Calculated properties

Compound	Case	Functional	Remark	Result
CH<sub>3</sub>C(CH<sub>2</sub>)CH<sub>3</sub>_ads → CH<sub>3</sub>C(CH<sub>2</sub>)CH<sub>2</sub>_ads + H_ads on silicon-terminated tetragonal WSi<sub>2</sub>(112)	-	RPBE//rev-vdW-DF2	not checked against measurements	reaction energy (each species adsorbed separately) -0.33 eV
HfO<sub>2</sub> with an amorphous structure	reaction Hf-O + HCl → Hf-Cl + H-O of one molecule with one Hf-O bond, on average for 3 bonds taken as representative	r2SCAN on r2SCAN+rVV10 geometries	the same calculation in r2SCAN+rVV10 missed its lab check on reaction energies; a learned potential made the glass; the search is unsure in glasses with a metal; many such bonds gave no path; at some sites the attacked bond doesn't fully break; at some sites it includes a lasting rearrangement of the glass	reaction energy (from the free gas and the empty glass, negative if favourable) 2.08 eV